| Formula | Space group | Case | Functional | Remark | Result |
|---|---|---|---|---|---|
| AlBAs2 | P-4m2 | -1.5% biaxial strain in the (001) plane | r²SCAN | - | volume 18 Å3/atom |
| gamma-indium monoselenide | R3m | +2.4% biaxial strain in the (0001) plane, other dimensions held | r²SCAN+D3(BJ) | - | energy relative to the unstrained structure 9.291 meV/atom; average in-plane stress (tensile positive) 2.037 GPa |
| LiLuSTe | P3m1 | - | r²SCAN | without LO-TO splitting | highest phonon wavenumber at q = 0 (without LO–TO splitting) 384 1/cm |
| Ga3Al2N4P | R3m | +0.5% biaxial strain in the (10-10) plane | PBEsol | - | lowest zone-centre optic mode frequency (negative when imaginary) 64.27 1/cm |
| LuSi2SrZn2 | P-3m1 | - | LDA | - | volume 20 Å3/atom |
| CuIrMg4 | I422 | - | HSE06 | - | volume 18 Å3/atom |
| barium zinc oxysulfide | P6_3mc | - | PBEsol+D3(BJ) | - | lowest zone-centre optic mode frequency (negative when imaginary) 58.83 1/cm |
| ordered In0.5Al0.5P | P-4m2 | at 1.5 GPa | PBEsol | - | volume 22 Å3/atom |
| Al3AsGaN3 | Cm | - | r²SCAN+SOC | - | volume 13 Å3/atom |
| Au2LiSn | Fm-3m | - | PBEsol | - | electronic density of states near the Fermi level (within about 0.2 eV) 0.285 states/eV per atom; direction-averaged Drude plasma frequency 6.846 eV; ρ × λ (directional average) 11.24 10⁻¹⁶ Ω m² |
| ordered HgSe0.8Te0.2 | R3m | - | PBEsol | - | K_0 49 GPa |
| CdZn2SSe2 | Imm2 | - | PBEsol | - | volume 23 Å3/atom |